First-principles data

defect chalcopyrite Al2HgTe4 / r2SCAN / net moment 0.00 μB per atom
Al2CoMn in P4/mmm, no. 123 / r2SCAN / bulk modulus 118 GPa